First-principles data

Crystal & Space group & System & Theory & Remark & Result \\
\hline
the reaction Al(CH3CH(CH2)CH3)(EtCp)* → Al(CH3CH(CH2)CH3)* + (EtCp)* on Al/Ir-terminated IrAl(110) & - & - & harmonic transition-state theory on optB88-vdW//rev-vdW-DF2 & the same calculation in rev-vdW-DF2 missed its lab check on barriers; an adsorbate's ring lies on the surface, and has nearly left its metal & log10 k$_{fwd}$ (s⁻¹) at 200 °C 11.2; log10 k$_{fwd}$ (s⁻¹) at 300 °C 11.6; log10 k$_{fwd}$ (s⁻¹) at 400 °C 11.9 \\
monoclinic ZrO2 & P21/c & Ge on Zr's site next to Ge on Zr's site, charge +1, spin 1/2, about Ci symmetry, nucleus: Zr with 7 O at 2.02 to 2.72 Å, 2.72 Å from the atom with the most spin, mean of 2 alike & HSE06 hybrid DFT & the isotropic part is numerically unsure by about 3 MHz; the isotropic part lacks core polarization & ⁹¹Zr principal hyperfine coupling constant of smallest magnitude 0.74 MHz; zirconium-91 principal hyperfine coupling (intermediate in magnitude) 1.29 MHz; largest-magnitude principal value of the ⁹¹Zr hyperfine tensor 1.45 MHz \\
non-crystalline Ga-Zn oxide of metal composition Ga:Zn = 5:1 & - & Ga atom (bonded to 4 O; 3.55 Å from the defect) at interstitial H (charge -1; as H on metal; nearest metals Ga at 1.7 Å, Zn at 1.7 Å, Ga at 3.0 Å, Ga at 3.1 Å and Ga at 3.2 Å) & r2SCAN meta-GGA & such values missed their lab check; a learned potential made the glass; usually not the lowest form at this charge; includes a lasting rearrangement of the glass & ⁷¹Ga quadrupole coupling constant (C_Q) -17.1 MHz; asymmetry η$_{Q}$ of the quadrupole coupling tensor 0.41 \\
Al(iPr-amd)Cl2* → AlCl2* + iPr-amd* over Al-terminated Ni2Al3(10-11) & - & iPr-amd: N,N'-diisopropylacetamidinate & harmonic transition-state theory on rev-vdW-DF2 & this method missed its lab check on barriers & log10 k$_{fwd}$ (s⁻¹) at 200 °C 6.4; log10 k$_{fwd}$ (s⁻¹) at 300 °C 7.8; log10 k$_{fwd}$ (s⁻¹) at 400 °C 8.7; base-10 logarithm of the per-site reverse rate constant in s⁻¹ at 300 °C and unit coverages 1.6; log10 of the reactive sticking coefficient at 300 °C 0.0 \\
amorphous InGaZnO$_{4}$ with a low mass density of 4.75 g cm⁻³ & - & O atom (of a hydroxyl; neighbours Ga at 1.87 Å (which has 4 O), In at 2.19 Å (6 O), In at 2.60 Å (5 O); H at 0.993 Å; 0.99 Å from the defect) at interstitial H (charge +1; as a hydroxyl; nearest metals Ga at 2.3 Å, Ga at 2.6 Å, In at 2.7 Å, Ga at 2.9 Å and Ga at 3.1 Å), smeared by 1 eV, energy axis anchored to the peak position measured for ZnO & LAK with a full core hole on r2SCAN geometries & such values missed their lab check; a learned potential made the glass; includes a lasting rearrangement of the glass & O K-edge absorption onset at a cross section of 0.25 Mb 533.76 eV; centre of gravity of the oxygen K-edge X-ray absorption spectrum over 528–548 eV 539.73 eV; X-ray absorption peak energy E$_{p}$ (O K edge, 1st of 3 peaks) 536.9 eV; E$_{peak}$ (O K-edge XAS, 2nd of 3 peaks) 540.1 eV; O K-edge photoabsorption peak location (no. 3 of 3) 544.3 eV \\
gas-phase reaction TiCpF3 → TiCpF2 + F & - & - & a collision-limit estimate on ωB97M(2)//PBE0-D3(BJ) & not checked against measurements & log10 of an upper bound on the high-pressure rate constant in s⁻¹ at 200 °C -39.6; log10 of an upper bound on the high-pressure rate constant in s⁻¹ at 300 °C -29.6; log10 of an upper bound on the high-pressure rate constant in s⁻¹ at 400 °C -22.7 \\
fluorinated α-Al2O3(0001), with 15.3 bridging F per nm², then modified (O replaced by 2 F: 0.7 per nm²) & - & recoil ejection of AlF from the surface, Al at z$_{top}$ − 3.50 Å (z$_{top}$ = highest atom), AlF kicked as one unit along the outward normal with its shared ligands, bonded to the surface via 2 Al-O, 3 Al-F and 1 F-Al, A = 1.37 nm², T = 0 K, 13.75 eV recoil, single trajectory, fragment = kicked atoms + ligands that went with them − any that came off & r2SCAN molecular dynamics & may be off, as the trajectory didn't conserve energy well & peak retarding force on the leaving fragment 8.96 eV/Å; rise of the departing fragment at the peak restoring force 0.62 Å \\
ScSi & Cmcm, orthorhombic & C–vacancy complex (C$_{i}$–Va$_{Sc}$) & RPBE + defect scattering theory & not checked against measurements; only metastable, as the same atoms are lower as a pair; another form has nearly the same energy & Tr(Δρ$_{0}$)/(3c) (c → 0) 73.1 μΩ cm per at.% \\
oxygen vacancy near the a-La$_{2}$O$_{3}$/a-SiO$_{2}$ interface & - & 1.2 Å into the amorphous SiO2 from interface 1, total charge 0, reaction: Si-Si + H2 → Si-H + H-Si & r2SCAN+rVV10 & one path at one site in one model; may include a change elsewhere in the stack; not checked against measurements & IS energy referenced to the separated reactants, neutral site and gas-phase H$_{2}$ -0.11 eV; TS energy referenced to the separated reactants, neutral site and gas-phase H$_{2}$ 2.07 eV; energy change from the isolated neutral site and gaseous H$_{2}$ to the final state -0.47 eV \\
α-quartz GeO$_{2}$ & - & N–N complex (N$_{O}$–N$_{O}$), charge +1, C1 symmetry, local vibrational mode: the highest of 5, mainly a stretch of N-N & RPBE at r2SCAN's lattice & its lab check passed, but had no case like this & ω$_{harm}$ 1134 1/cm \\
a-InGaZnO (In:Ga:Zn = 2:1:2) & - & O atom (bonded to 3 In and 1 Zn; 2.51 Å from the defect) at an O vacancy holding two H (charge 0; as two H on metals; the missing O was bonded to 3 In and 1 Zn; nearest metals In at 2.0 Å, Zn at 2.1 Å, In at 2.2 Å, In at 2.3 Å and Zn at 3.6 Å) & HSE06 on r2SCAN geometries & such values missed their lab check; a learned potential made the glass & oxygen-17 quadrupolar coupling C_Q 2.14 MHz \\
clean (100) surface of NiO & - & etch step CH2F2(g) → CH2F (on 1 Ni and 1 O) + F (on 1 Ni) (CH2F2 breaking its C-F bond), surface area of 1.38 nm² per cell & RPBE//r2SCAN+rVV10 & not checked against measurements; no Hubbard U & adsorption energy before reaction (negative if bound) 0.28 eV; ΔE$_{rxn}$ (separated reactants → product) 0.45 eV \\
an extra N atom in amorphous Al60Ti40 & - & in one cell, at the highest saddle of the easiest endless path, with nearby atoms Al 1.83, Ti 1.94, Ti 2.01, Ti 2.14, Ti 2.17 Å away, without zero-point energy & r2SCAN meta-GGA & not checked against measurements; for H in metallic glasses such barriers are mostly above the measured ones; a learned potential made the glass & activation energy for permeation per atom relative to N$_{2}$ gas -1.05 eV; diffusion barrier 1.82 eV \\
amorphous Al2O3 on amorphous In3GaZn2O8 & - & Zn atom (bonded to 3 O at 1.92 to 2.06 Å, 1 Zn at 2.44 Å and 1 In at 2.95 Å; 1.5 Å from the defect's centre; 5.4 Å into the amorphous In3GaZn2O8 from the interface) at an O vacancy (charge 0; 5.2 Å into the amorphous In3GaZn2O8 from the interface) in a stack & HSE06 ΔSCF & atoms' shifts narrowly missed their lab check; one small model of the interface & Zn 2p core-level shift (CLS) referenced to the same atom in the defect-free cell 0.00 eV \\
HF adsorbed on a silicon-terminated Mo$_{3}$Si(110) slab precovered with 8.9 fluorine atoms per nm² & - & in-plane cell area 1.35 nm² & optB88-vdW//rev-vdW-DF2 & the same calculation in rev-vdW-DF2 missed its lab check on clean surfaces; the surface itself rearranges & adsorbate binding energy (negative = attractive) -0.91 eV \\
4H-SiC & - & C–C complex (C$_{Si}$–C$_{i}$), 4H polytype, charge +1, spin 1/2, on the quasi-cubic site of Si, about Cs symmetry, nucleus: C with 3 C at 1.40 to 1.52 Å, part of the defect and with the most spin & PBEsol on HSE06 geometries & - & carbon-13 contact hyperfine coupling 72.0 MHz; ¹³C anisotropic hyperfine parameter b (A∥ = a + 2b) 54.1 MHz; net spin within the atom's Voronoi cell 0.500 electrons \\